Compound & Symmetry & System & Functional & Density of states within about 0.4 eV of the Fermi level [states/eV per atom] \\
\hline
La3Ru2Zn9 & C2/m & calcium replacing lanthanum (Ca_La) (17-fold site), substitution level 1/6 & r2SCAN+D3(BJ) & 0.587 \\